Cr/Hf(0001) (single adatom) by RPBE (remark: the same calculation in r2SCAN+rVV10 missed its lab check on barriers; the search for paths was incomplete; the slab's magnetism may be an artefact) => surface migration energy by the hopping mechanism, easiest direction 0.058 eV
a single O adatom on monolayer 1T-HfS2 by HSE06//r²SCAN+rVV10 (remark: the same calculation in r2SCAN+rVV10 missed its lab check on barriers; the adatom is metastable, as it's lower once it enters or rearranges the surface; it may sink or react before it hops) => surface migration energy by the hopping mechanism, easiest direction 1.578 eV
Pt adatom (single, isolated) on monolayer h-BN by r²SCAN+rVV10 (remark: this method missed its lab check on barriers) => surface migration energy by the hopping mechanism, easiest direction 0.659 eV
adsorbed Mg monomer on Si(100)-(2×1) with one Cl at each end of every surface dimer by HSE06//r²SCAN+rVV10 (remark: the same calculation in r2SCAN+rVV10 missed its lab check on barriers; the adatom is metastable, as it's lower once it enters or rearranges the surface; it may sink or react before it hops; may depend on the cell and k-mesh) => surface migration energy by the hopping mechanism, easiest direction 0.738 eV
isolated Ag adatom on strained Ta(110) (in-plane εxx = εyy = −3%) by r²SCAN+rVV10 (remark: not checked against measurements) => surface migration energy by the hopping mechanism, easiest direction 0.270 eV
a single Zn adatom on bare tetragonal W2N(001), of the β-Mo2N type by RPBE (remark: the same calculation in r2SCAN+rVV10 missed its lab check on barriers; the surface is metastable, as it has a lower form) => surface migration energy by the hopping mechanism, easiest direction 0.602 eV, hopping diffusion barrier E_hop along the next-easiest direction after the easiest 0.642 eV
F/Zn(0001) (single adatom) by r²SCAN+rVV10 (remark: this method missed its lab check on barriers) => surface migration energy by the hopping mechanism, easiest direction 0.068 eV
isolated Ag adatom on strained Pt(111) (in-plane εxx = εyy = −3%) by r²SCAN+rVV10 (remark: not checked against measurements; the program warned about an electronic state) => surface migration energy by the hopping mechanism, easiest direction 0.095 eV
a single Ga adatom on Ru(0001) by DFT-PBEsol (remark: the same calculation in r2SCAN+rVV10 missed its lab check on barriers) => surface migration energy by the hopping mechanism, easiest direction 0.153 eV
single In atom adsorbed on TiN(111) with a monolayer of NH in the positions the next N layer would occupy by RPBE (remark: the same calculation in r2SCAN+rVV10 missed its lab check on barriers; an idealized termination) => surface migration energy by the hopping mechanism, easiest direction 0.195 eV
a single Sb adatom on bare TiC(100) by rev-vdW-DF2 (remark: the same calculation in r2SCAN+rVV10 missed its lab check on barriers) => surface migration energy by the hopping mechanism, easiest direction 0.192 eV
single Ru adatom on 1 ML pseudomorphic Ru/W(110) by RPBE (remark: not checked against measurements; a lower route may have been missed; it may sink or react before it hops; probably depends on the cell's size; the clean slab's structure differs between functionals; the added element's arrangement is assumed) => surface migration energy by the hopping mechanism, easiest direction 1.120 eV
a single Ti adatom on Ti(0001) under 3% of biaxial compression by DFT-PBEsol (remark: not checked against measurements; the search for paths was incomplete; the clean slab's structure differs between functionals) => surface migration energy by the hopping mechanism, easiest direction 0.013 eV
a single Zn adatom on 4H-SiC(0001), with one H on each top Si atom by HSE06//r²SCAN+rVV10 (remark: the same calculation in r2SCAN+rVV10 missed its lab check on barriers; a barrier under about 0.01 eV isn't resolved) => surface migration energy by the hopping mechanism, easiest direction 0.003 eV
O/Cu(110) (single adatom) by RPBE (remark: the same calculation in r2SCAN+rVV10 missed its lab check on barriers) => surface migration energy by the hopping mechanism, easiest direction 0.205 eV, hopping diffusion barrier E_hop along the next-easiest direction after the easiest 0.275 eV
a single Zr adatom on bare CoSi2(111), ending in a Si-Co-Si trilayer by rev-vdW-DF2 (remark: the same calculation in r2SCAN+rVV10 missed its lab check on barriers) => surface migration energy by the hopping mechanism, easiest direction 1.482 eV